* RbKAgP (P21/m), neutral K vacancy, 32-atom cell, from the pure elements: DFT (PBEsol) defect formation enthalpy ΔHf 1.38 eV
* TiRb2BrI5 (I4mm), neutral I_Br, 36-atom cell, from the pure elements: DFT-LDA (remark: doubtful: it includes the strain energy of another functional's geometry) defect formation enthalpy ΔHf 0.41 eV